| crystal | system | functional | remark | lower bound on log10 of the uptake rate on hydrogen-terminated germanium relative to SiO₂ at 400 °C | lower bound on log10 of the uptake rate on hydrogen-terminated germanium relative to SiO₂ at 500 °C | lower bound on log10 of the uptake rate on hydrogen-terminated germanium relative to SiO₂ at 600 °C | upper limit of the log10 uptake rate ratio, H-terminated Ge vs. SiO₂, at 400 °C | upper limit of the log10 uptake rate ratio, H-terminated Ge vs. SiO₂, at 500 °C | upper limit of the log10 uptake rate ratio, H-terminated Ge vs. SiO₂, at 600 °C |
|---|---|---|---|---|---|---|---|---|---|
| Ge(100)-(2×1), with one H on each dimer atom versus amorphous SiO2 with 4.1 OH per nm² | initial uptake of PH3 with no inhibitor, precursor at 10 Pa | transition-state theory on ωB97M-V//r2SCAN+rVV10 (no better than guessing on published processes) | r2SCAN+rVV10 missed its lab check on sticking probabilities; first steps on ideal surfaces, not a film's selectivity; one patch of a glass that a learned potential made; the limits are for a further step that takes 1 s or no time; the slab has a lower form; this approach missed its lab check on selectivity | 4.1 | 1.9 | 0.2 | 8.3 | 8.8 | 8.2 |